hafnium tin carbide MAX phase was studied in r2SCAN, where its crystallographic density D_x equals 11.69 g/cm^3, its average nearest-neighbour interatomic distance equals 2.475 Å, its unit cell dimension a equals 3.333 Å, its c lattice constant equals 14.40 Å and its average Sn-site bond length (12 nearest neighbors) equals 3.195 Å. In experiments on Hf2SnC (P63/mmc), the density is 11.8 g/cm³ and a = 3.32, c = 14.39 Å (211 MAX phase).
Within r2SCAN, monoclinic HgIn₂PbBr₄ (C2/m) is found to have a crystallographic density D_x of 5.936 g/cm^3, an average nearest-neighbour interatomic distance of 3.089 Å, a unit cell dimension a of 13.58 Å, a b-axis lattice constant of 4.515 Å, a c lattice constant of 9.503 Å and a conventional-cell β of 113.2 degrees.
Within r2SCAN, orthorhombic Nb₂AuB₂ (Cmmm) is found to have a crystallographic density D_x of 10.56 g/cm^3, an average nearest-neighbour interatomic distance of 2.193 Å, a unit cell dimension a of 3.052 Å, a b-axis lattice constant of 12.73 Å, a c lattice constant of 3.272 Å and an average Nb-site bond length (6 nearest neighbors) of 2.400 Å.
Within r2SCAN+rVV10, MoSn2Se6 (C2/m) is found to have a crystallographic density D_x of 5.926 g/cm^3, an average nearest-neighbour interatomic distance of 2.639 Å, a unit cell dimension a of 13.88 Å, a b-axis lattice constant of 3.703 Å, a c lattice constant of 9.064 Å and a conventional-cell β of 103.9 degrees.
Ba2SnO4 (P21/m) was studied in HSE06, where its crystallographic density D_x equals 5.297 g/cm^3, its average nearest-neighbour interatomic distance equals 2.133 Å, its unit cell dimension a equals 6.339 Å, its b-axis lattice constant equals 6.533 Å, its c lattice constant equals 7.383 Å and its conventional-cell β equals 110.3 degrees. In the lab, Ba2SnO4 (I4/mmm) shows a density of 6.4 g/cm³ (nanostructure, experimental, nanocrystalline powder, hydrostatic in toluene).
tetragonal TaRhIr₂ (P4/mmm) was studied in r2SCAN, where its crystallographic density D_x equals 18.90 g/cm^3, its average nearest-neighbour interatomic distance equals 2.745 Å, its unit cell dimension a equals 3.896 Å, its c lattice constant equals 3.868 Å and its average Ir-site bond length (12 nearest neighbors) equals 2.748 Å.
monoclinic NaH₂N (Cm) was studied in HSE06, where its crystallographic density D_x equals 1.641 g/cm^3, its average nearest-neighbour interatomic distance equals 1.361 Å, its unit cell dimension a equals 6.132 Å, its b-axis lattice constant equals 4.058 Å, its c lattice constant equals 3.340 Å and its conventional-cell β equals 108.2 degrees. In experiments on NaH2N (Fddd), the density is 1.39 g/cm³ (298 K).
cubic Ta₃Pt (Pm3̄n) was studied in r2SCAN, where its crystallographic density D_x equals 17.80 g/cm^3, its average nearest-neighbour interatomic distance equals 2.658 Å, its unit cell dimension a equals 5.164 Å and its average Pt-site bond length (12 nearest neighbors) equals 2.887 Å.
Within r2SCAN, orthorhombic cadmium aluminum oxide (Pnma) is found to have a crystallographic density D_x of 5.816 g/cm^3, an average nearest-neighbour interatomic distance of 1.971 Å, a unit cell dimension a of 8.910 Å, a b-axis lattice constant of 2.852 Å, a c lattice constant of 10.35 Å and an average Cd-site bond length (8 nearest neighbors) of 2.395 Å.
tetragonal MgInCu (P4/nmm) was studied in r2SCAN, where its crystallographic density D_x equals 5.947 g/cm^3, its average nearest-neighbour interatomic distance equals 2.775 Å, its unit cell dimension a equals 3.118 Å, its c lattice constant equals 11.64 Å and its average In-site bond length (14 nearest neighbors) equals 3.386 Å.
Within r2SCAN, tetragonal AuLiCu₂ (P4/mmm) is found to have a crystallographic density D_x of 10.55 g/cm^3, an average nearest-neighbour interatomic distance of 2.596 Å, a unit cell dimension a of 3.672 Å, a c lattice constant of 3.865 Å and an average Li-site bond length (12 nearest neighbors) of 2.643 Å.
Within PBEsol, monoclinic Cd₂Sn₂S₃Se (Cm) is found to have a crystallographic density D_x of 5.928 g/cm^3, an average nearest-neighbour interatomic distance of 2.751 Å, a unit cell dimension a of 13.16 Å, a b-axis lattice constant of 3.993 Å, a c lattice constant of 6.890 Å and a conventional-cell β of 99.55 degrees.
monoclinic CuAgSi₂N₂O₂ (Pm) was studied in r2SCAN, where its crystallographic density D_x equals 4.570 g/cm^3, its average nearest-neighbour interatomic distance equals 1.747 Å, its unit cell dimension a equals 5.277 Å, its b-axis lattice constant equals 2.921 Å, its c lattice constant equals 6.794 Å and its conventional-cell β equals 93.84 degrees.
tetragonal LaScV₂O₈ (I4̄m2) was studied in r2SCAN, where its crystallographic density D_x equals 4.241 g/cm^3, its average nearest-neighbour interatomic distance equals 1.815 Å, its unit cell dimension a equals 7.164 Å, its c lattice constant equals 6.313 Å, its mean separation ⟨d⟩ between lanthanum and its 8 closest neighbors equals 2.450 Å and its mean separation ⟨d⟩ between scandium and its 8 closest neighbors equals 2.313 Å.
Within r2SCAN, Lu4N3 (I4/mmm) is found to have a crystallographic density D_x of 11.52 g/cm^3, an average nearest-neighbour interatomic distance of 2.332 Å, a unit cell dimension a of 4.745 Å, a c lattice constant of 9.498 Å and a mean radius of the first coordination shell around the lutetium site of 2.363 Å.
Within rVV10, trigonal TiSnO (P3m1) is found to have a crystallographic density D_x of 5.264 g/cm^3, an average nearest-neighbour interatomic distance of 2.348 Å, a unit cell dimension a of 3.187 Å, a c lattice constant of 6.549 Å and an average Ti-site bond length (3 nearest neighbors) of 1.964 Å.